First-principles data

When PtTiBa2O6 in Fm-3m is calculated with r2SCAN (remark: doubtful), the directionally averaged hole effective mass (harmonic mean) is 2.040 m0.
We ran HISS+SOC on KCs2H6N3 in Cm (remark: doubtful) and found that its directionally averaged hole effective mass (harmonic mean) is 3.877 m0.
We ran PBEsol on GaSbSSe3 in P1 and found that its directionally averaged hole effective mass (harmonic mean) is 0.349 m0, its arithmetic mean of the Voigt and Reuss shear moduli is 8.92 GPa, its Hill-averaged Young's modulus is 22.53 GPa, its Poisson's ratio ν_H in the Hill approximation is 0.263 and its polycrystalline longitudinal elastic wave velocity v_l is 2.431 km/s.
When IrTlCs2Cl6 in Fm-3m is calculated with PBEsol (remark: doubtful: two programs disagree under PBEsol), the directionally averaged hole effective mass (harmonic mean) is 2.696 m0.
When SnTaSbO6 in C2 is calculated with PBEsol, the directionally averaged hole effective mass (harmonic mean) is 1.125 m0, the arithmetic mean of the Voigt and Reuss shear moduli is 68.31 GPa, the Hill-averaged Young's modulus is 169.9 GPa, the maximum phonon frequency at Γ (simulation cell) is 860.0 1/cm, the SnSb2O6–SnTa2O6 mixing energy (C2/c endmembers as reference) is -11.49 meV/atom and the Poisson's ratio ν_H in the Hill approximation is 0.244.
When HgCd3S3Te in R3m is calculated with r2SCAN, the directionally averaged hole effective mass (harmonic mean) is 0.248 m0.
We ran TASK on PoGa2Se4 in I4/m and found that its directionally averaged hole effective mass (harmonic mean) is 0.997 m0.
When Y4S4TeSe in C2/m is calculated with BEEF-vdW, the directionally averaged hole effective mass (harmonic mean) is 0.814 m0 and the maximum phonon frequency at Γ (simulation cell) is 311.1 1/cm.
When Hg3Se2Te in C2 is calculated with r2SCAN, the directionally averaged hole effective mass (harmonic mean) is 0.744 m0.
We ran BEEF-vdW on GaCuCl4 in I-4 (remark: doubtful) and found that its directionally averaged hole effective mass (harmonic mean) is 6.973 m0.
We ran HISS+SOC on Pb5CdS2Se4 in P1 (remark: doubtful) and found that its directionally averaged hole effective mass (harmonic mean) is 0.267 m0.
When WHgO4 in I41/a is calculated with N12 (remark: doubtful), the directionally averaged hole effective mass (harmonic mean) is 2.574 m0.
When CaSn2N2 in R-3m is calculated with r²SCAN+D3(BJ), the directionally averaged hole effective mass (harmonic mean) is 0.449 m0.
We ran r2SCAN on Ga2Al2PAsSb2 in Amm2 and found that its directionally averaged hole effective mass (harmonic mean) is 0.172 m0, its maximum phonon frequency at Γ (simulation cell) is 380.2 1/cm and its Ga4PAsSb2–Al4PAsSb2 mixing energy (Amm2 endmembers as reference) is 3.616 meV/atom.
We ran r2SCAN on NaHSe in R-3m (remark: doubtful) and found that its directionally averaged hole effective mass (harmonic mean) is 0.705 m0.
We ran vdW-DF on WSr3O6 in C2/m and found that its directionally averaged hole effective mass (harmonic mean) is 2.774 m0.
We ran r²SCAN+D3(BJ) on Al2ScRhS6 in R-3 and found that its directionally averaged hole effective mass (harmonic mean) is 1.746 m0 and its maximum phonon frequency at Γ (simulation cell) is 398.6 1/cm.
We ran LMBJ on MgSrS2O8 in P-3m1 (remark: doubtful) and found that its directionally averaged hole effective mass (harmonic mean) is 3.211 m0.
We ran r2SCAN on SrNaP in F-43m (remark: doubtful) and found that its directionally averaged hole effective mass (harmonic mean) is 1.355 m0.
We ran rVV10 on AuGaSe2 in P1 and found that its directionally averaged hole effective mass (harmonic mean) is 0.610 m0, its arithmetic mean of the Voigt and Reuss shear moduli is 11.13 GPa, its Hill-averaged Young's modulus is 29.15 GPa and its Poisson's ratio ν_H in the Hill approximation is 0.309.
When WSr2CO6 in P-1 is calculated with HISS (remark: doubtful), the directionally averaged hole effective mass (harmonic mean) is 0.349 m0.
We ran PBEsol on B2Al2PSb2As in C2 (remark: doubtful: the gap is so narrow that the bands may be inverted) and found that its directionally averaged hole effective mass (harmonic mean) is 0.223 m0.
We ran TASK on LaLiNaCsI6 in R3 (remark: doubtful) and found that its directionally averaged hole effective mass (harmonic mean) is 1.744 m0.
We ran r2SCAN on In2GaAl3P6 in P31m and found that its directionally averaged hole effective mass (harmonic mean) is 0.334 m0.
When Al2MgGeN4 in I-42m is calculated with HSE06 (remark: doubtful), the directionally averaged hole effective mass (harmonic mean) is 0.720 m0.
We ran HSE06+D3(BJ) on BiY3S4Se2 in Pm (remark: doubtful) and found that its directionally averaged hole effective mass (harmonic mean) is 1.602 m0.
When Ga2LuN3 in Imm2 is calculated with AM05, the directionally averaged hole effective mass (harmonic mean) is 1.305 m0.
We ran mTASK on TlKS3 in Cmc21 (remark: doubtful) and found that its directionally averaged hole effective mass (harmonic mean) is 1.483 m0.
When Cd4MgSe2Te3 in R3m is calculated with r2SCAN, the directionally averaged hole effective mass (harmonic mean) is 0.312 m0.
When ZrCd2O4 in Imma is calculated with r2SCAN, the directionally averaged hole effective mass (harmonic mean) is 1.501 m0.
When Sc2S2Te in Immm is calculated with PBEsol, the directionally averaged hole effective mass (harmonic mean) is 0.249 m0, the arithmetic mean of the Voigt and Reuss shear moduli is 32.22 GPa, the Hill-averaged Young's modulus is 80.45 GPa, the Poisson's ratio ν_H in the Hill approximation is 0.249 and the polycrystalline longitudinal elastic wave velocity v_l is 4.985 km/s.
When ZnCaSSe in P-4m2 is calculated with r²SCAN+D4 (remark: doubtful), the directionally averaged hole effective mass (harmonic mean) is 1.373 m0.